Computed values

Calculations on Mn4 Nb1 Ti3 (No. 12) with DFT-r2SCAN yield a density of states within about 0.4 eV of the Fermi level of 1.075 states/eV per atom and an energy relative to the Fmmm order of 1.582 meV/atom. With HSE06+D3(BJ), we obtain for C18H12N2Se2 (No. 2) (remark: doubtful: it relaxed to a cell whose proportions differ from the given one's by over 8%) a formation energy of 0.05 eV/atom. With DFT-r2SCAN, we obtain for Ag4 Cd1 Ga3 Sr2 (No. 115) a density of 6.831 g/cm³, a mean distance to the nearest neighbour of 2.804 Å, a lattice constant a of 4.486 Å, a lattice constant c of 11.22 Å and a mean distance from the Cd site to its 4 nearest neighbours of 2.768 Å. Calculations on C4H9N7 (No. 11) (under 4 GPa pressure) with HSEsol yield a calculated band gap of 6.11 eV.